Calculated properties

The initial uptake of tricarbonyl(trimethylenemethane)ruthenium after the inhibitor acetic acid (100 Pa; a layer with a one-molecule gap in each cell wherever it stays) on amorphous MoO3 with 4.1 OH per nm² (a model of molybdenum's native oxide) versus amorphous SiO2 with 4.1 OH per nm² (precursor at 10 Pa) was studied in transition-state theory on r2SCAN+rVV10 (no better than guessing on published processes) (remark: this method missed its lab check on sticking probabilities; first steps on ideal surfaces, not a film's selectivity; one patch of a glass that a learned potential made; the reference surface relaxed to a lower form; the slab has a lower form; this approach missed its lab check on selectivity; uptake on oxidised Mo is rough), where its log₁₀ of the uptake-rate ratio of oxidized Mo to SiO2 at 150 °C equals 4.0.